## the aqueous cleavage of the Ge-Si bond of GeH2(SiH3)-SiH3 (a cluster model of SiGe) by HF2⁻, no further explicit waters, etchant at 1 mol/L, direct path with no adduct
DLPNO-CCSD(T)/CBS//B3LYP-D4 plus ωB97M-V/SMD solvation results
remark: this method missed its lab check; with so few waters the separated reactants lie too high, so the etchant seems too reactive
Gibbs energy of the reactant complex relative to the separated reactants (25 °C): 28.2 kJ/mol
Gibbs energy of the transition state relative to the separated reactants (2 Ge-F bonds form, Ge-Si breaks and H transfer, 25 °C): 155.7 kJ/mol
Gibbs energy of the product complex relative to the separated reactants (25 °C): 35.0 kJ/mol

## water-induced Y–O bond scission in aqueous YCl2(H2O)-OY(OH)2(H2O) (a molecular model of Y2O3), +3 explicit H2O, pure H2O, hydrolysis
ωB97M-V/SMD//B3LYP-D4 results
remark: this method missed its lab check; includes the metal's uptake of water; the metal may hold too few waters; forms with a further bridge, which can be much lower, were left out
Gibbs energy of the reactant complex relative to the separated reactants (25 °C): -111.5 kJ/mol